formula & symmetry & theory & remark & formation energy [eV/atom] \\
\hline
TaNb2P3 & P-6m2, #187 & PET-OMat-S (machine-learned potential) & - & -0.97 \\
Ta3Co3Ge2Si & P-6, #174 & PBE & doubtful: it includes the strain energy of another functional's geometry & -0.42 \\
NaBiTe2 & P3m1, #156 & PW91 & doubtful: it includes the strain energy of another functional's geometry & -0.41 \\
BaCd2CSe & P3m1, #156 & PBE & - & -0.07 \\